Calculated properties

## Sn2PtS5Se (P3m1)
GLLB-SC results
conduction-band effective mass: 0.40 mₑ